DFT results

BaSb₂B₄O₁₂ (C2/c) | r2SCAN meta-GGA | average Bader charge of Ba 1.73 e | average Bader charge of Sb 3.18 e | average Bader charge of B 2.43 e | average Bader charge of O -1.48 e
K₄BiTa₃O₁₂ (Im3̄m) | r2SCAN meta-GGA | ΔEf -2.50 eV per atom
Y₆GaTe₃S₂ (C2/m) | r²SCAN+rVV10 | real permittivity ε′ at 633 nm 1.6 | imaginary dielectric function ε2(633 nm) 8.5
BaRh₃Ge₂ (Imma) | r2SCAN meta-GGA | Ba 5p orbital occupancy per atom 5.9 | occupied Ba 5p band center relative to the Fermi level -13.13 eV | Rh 4d orbital occupancy per atom 8.5 | occupied Rh 4d band center relative to the Fermi level -2.34 eV | Ge 4s orbital occupancy per atom 1.4 | occupied Ge 4s band center relative to the Fermi level -9.29 eV